r2SCAN run on NiPt₂ (0001) surface (P6₃/mmc), slab: large finished: r2SCAN-calculated fluorine adsorption energy ΔE_F = 1.10 eV
r2SCAN run on Ni12Ge2As2P2H (P1), no spin finished: crystallographic density Dx = 8.30 g/cm³, E_coh per atom = 4.40 eV atom⁻¹, density of states at the Fermi energy = 0.564 per eV per atom